DFT results

Within r2SCAN, a Zn atom (bonded to 4 O; 3.41 Å from the defect) at interstitial H (charge +1; as a hydroxyl; nearest metals Ga at 2.4 Å, Zn at 2.5 Å, Zn at 2.6 Å, In at 2.9 Å and Zn at 2.9 Å) in amorphous InGaZnO4 (cooled at 270 K/ps) (remark: not checked against measurements; a learned potential made the glass; includes a lasting rearrangement of the glass; without the cell's charged background, about 0.2 eV higher per unit of positive charge; with the core hole its sign may differ) is found to have a Zn 1s XPS binding energy shift (initial-state approximation) referenced to the mean of all Zn sites in the defect-free film of 0.07 eV and an initial-state Zn 1s core-level binding energy shift relative to the same atom in the defect-free structure of 0.03 eV.